First-principles data

Calculations on Rh(acac)(cod) adsorbed on Rh(111) precovered with 7.6 O per nm² (1.57 nm² cell, acac: acetylacetonate, cod: 1,5-cyclooctadiene) with r2SCAN+rVV10//rev-vdW-DF2 (remark: the same calculation in rev-vdW-DF2 missed its lab check on clean surfaces; the layer rearranges into a higher form than its reference, and a lower one may exist; the layer has a lower arrangement that the search missed; the search may have missed a lower arrangement of the layer; the slab's lower magnetic state isn't used) yield an E_ads (negative if bound) of -2.30 eV and a ΔE_ads relative to the clean surface (positive = weaker adsorption) of 1.08 eV.
With rev-vdW-DF2, we obtain for Si2H6 adsorbed on Ru(0001) precovered with 3.1 Me-amd per nm² (1.59 nm² cell, Me-amd: N,N'-dimethylacetamidinate) (remark: this method missed its lab check on clean surfaces; an adsorbed state may be short-lived; only a state on top of the layer, and a chemisorbed one may have been missed; it may split as it lands) an E_ads (negative if bound) of -0.34 eV.